Computed values

Crystal; System; Method; Remark; Result
the gas-phase dissociation SnBr4 → SnBr3 + Br; -; r²SCAN-D4//ωB97X-D3(BJ); not checked against measurements; bond dissociation energy D_0 2.89 eV
anatase-phase TiO2 with 1 Pb substituted for Ti and 1 O atom removed in a cell of 8 formula units; lowest-energy configuration in the search, zero-stress geometry, symmetry Cm; HSE06 on r²SCAN+rVV10 geometries; "not checked against measurements; the anatase cell is partly reconstructed"; computed E_gap 3.38 eV
formation of the Br⁺ fragment ion from gaseous FeBr(CO)3⁺ by neutral loss of Fe(CO)3; -; ωB97M-V//ωB97X-D3(BJ); "not checked against measurements; far from the other functionals"; energy change on dissociation at 0 K 7.32 eV
am-InGaZnO4 with a surface OH concentration of 6.9 per nm²; "surface In atom (bonded to 4 O, and to O of the adsorbate; 1.4 Å below the adsorbate-free surface's top heavy atom) beside reacted CO2 (turned into CHO3 (with OH from the slab, on In and Zn)), adsorbate coverage of 0.86 per nm²"; HSE06 ΔSCF on r²SCAN+rVV10 geometries; "its lab check passed, but had no case like this; one small patch, and a learned potential made the glass; the surface is metastable, as it has a lower form; other products may be lower"; In 3d5/2 chemical shift referenced to the substrate's own In 3d5/2 line 0.89 eV
clean (2×1)-reconstructed Si0.75Ge0.25(001) under −1.0% epitaxial strain, matched to Si; "reaction AsH3(g) → AsH2* + H* (dissociative adsorption; AsH2 goes to the Si atom and H to the Ge atom) at the two atoms of one dimer (bare Si and bare Ge), 2.36 nm² surface cell"; r²SCAN+rVV10; one random arrangement of the alloy; "zero-point correction to E_a from the adsorbed state -0.09 eV; ZPE(TS) − ZPE(separated reactants) -0.02 eV; ΔZPE_ads before reaction 0.07 eV; zero-point energy correction to the reaction energy from the separated reactants to the product 0.06 eV"
H-terminated Si0.5Ge0.5(100)-(2×1) (one H per dimer atom); reaction Si-H* + SiH2Cl2 → Si-Cl* + SiH3Cl, 1.22 nm² supercell; HSE06-D3(BJ)//r²SCAN+rVV10; "not checked against measurements; one random arrangement of the alloy"; "reaction energy with the products still adsorbed, referenced to the separated reactants -0.38 eV; ΔE_r for non-interacting reactants going to non-interacting products -0.04 eV; product desorption energy 0.34 eV"
bare TiSi2 (C54) (001); "reaction Hf(NMe2)4 → C8H23HfN4* + H* (by C-H scission; Hf(NMe2)4 = tetrakis(dimethylamido)hafnium) at a full inhibitor layer of butanal (bound by butanal → C4H7O* + H*; 3.8 per nm²), less one molecule per cell,, 1.57 nm² slab cell, gas phase at 10 Pa"; transition-state theory on rev-vdW-DF2//r²SCAN+rVV10; "not checked against measurements; a product has no bond to the surface, and might desorb; the inhibitors move aside, over an unknown barrier; the slab has a lower form; with estimated vibrations"; decadic logarithm of the reverse reaction rate constant, k in s⁻¹, at 250 °C 10.4
a-InGaZnO (In:Ga:Zn = 2:3:1); "Ga atom (neighbours O at 1.81, 1.82 and 1.83 Å; nearest metal Ga at 2.75 Å; 1.76 Å from the defect) at an O vacancy (charge +1; the missing O was bonded to 2 Ga and 1 Zn; nearest metals Ga at 1.8 Å, Ga at 1.8 Å, Zn at 2.7 Å, Ga at 3.5 Å and Zn at 3.5 Å)"; HSE06 on r²SCAN geometries; "not checked against measurements; a learned potential made the glass; this method's Ga and In couplings were 30 to 70% too small in two measured radicals; the isotropic part lacks core polarization; this form is never the stable one in HSE06"; "A_iso(⁶⁹Ga) 645 MHz; ⁶⁹Ga hyperfine tensor principal component with the smallest absolute value 587 MHz; intermediate-magnitude principal component of the gallium-69 hyperfine interaction 592 MHz; ⁶⁹Ga hyperfine principal value (largest in magnitude) 754 MHz"